Crystal; Space group; System; Method; Remark; γ_surf [J/m2]
CdSb-type zinc monoantimonide; -; (010)-oriented surface, film 3.8 angstroms in thickness; PBEsol; -; 0.4
wurtzite AlN; P63mc; (11-20) surface, 4.7 Å film; PBE; doubtful: it includes the strain energy of another functional's geometry; 2.5